Simulation summary

* gaseous AlMe2(acac), name: (acetylacetonato)dimethylaluminium: G0W0@ωB97X-D3(BJ)//ωB97X-D3(BJ) ionization energy of occupied level 1, counted from the highest, degenerate levels grouped 9.0 eV